First-principles data

formula, symmetry, case, functional, remark, result, observed
tetragonal In₂BP₃, I4̄m2, -, DFT (r2SCAN), -, formation energy -0.04 eV atom⁻¹, -
2H-WTe₂, P6₃/mmc, -, DFT (r2SCAN), -, calculated largest gap near EF 0.980 eV; calculated gap between the highest occupied and lowest unoccupied levels 0.980 eV, "WTe2 (1T', 6-layer polytype): band gap = 0.06 eV (quantum spin Hall monolayer on bilayer graphene/6H-SiC, scanning tunneling spectroscopy)"
orthorhombic ordered Ba₁.₅Sr₁.₅Mg (100), Immm, 8.9 Å thick film, hybrid DFT (HSE06), -, electron work function 2.51 eV, -
monoclinic IrCaB (100), C2/m, 3.5 Å thick film, DFT (r2SCAN), -, electron work function 3.88 eV, -
orthorhombic MoZrHfSi₂, Cmmm, -, DFT (LDA), -, D(E) averaged from about 0.4 eV below to about 0.4 eV above EF 0.379 states/eV per atom, -
BaInP, P4/nmm, "(100) surface, 11.3 Å film", r2SCAN+SOC, -, D(E) averaged from about 0.2 eV below to about 0.2 eV above EF 0.290 states/eV per atom, -
Y5Zn2Bi, I4/mcm, "Zr substituting for Y (14-fold site), 1 in 20", DFT (LDA), doubtful: it includes the strain energy of another functional's geometry, energy of substitution 0.66 eV, -
CaAg8Zn4, C2/m, "neutral Ca interstitial, 26-atom cell, from the pure elements", DFT (r2SCAN), "doubtful: the cell, or its vacuum, may be too small for this result", formation energy 2.02 eV, -